Calculated properties

Calculations on Ba3BiRuIrO9 (Cc) with DFT-r2SCAN yield a Ru quadrupolar coupling magnitude of 19.6 MHz and a highest NQR transition frequency for Ru of 5.37 MHz.
With DFT-r2SCAN, we obtain for LaCuZn11 (C2/m) a Cu quadrupolar coupling magnitude of 6.02 MHz and a highest NQR transition frequency for Cu of 3.03 MHz.